Calculated properties

| Formula | System | Functional | Shortest Ba–Ge bond length, q = 0 [Å] | Δr(Ba) from the lattice site, q = 0 [Å] | Shortest Ba–Ge bond length, q = -1 [Å] | Δr(Ba) from the lattice site, q = -1 [Å] | Shortest Ba–Ge bond length, q = -2 [Å] | Δr(Ba) from the lattice site, q = -2 [Å] |
|---|---|---|---|---|---|---|---|---|
| zincblende Ge0.5Si0.5 | Ba atom occupying a Si lattice site (Ba_Si) | r2SCAN meta-GGA | 2.85 | 1.23 | 3.02 | 1.24 | 3.06 | 1.25 |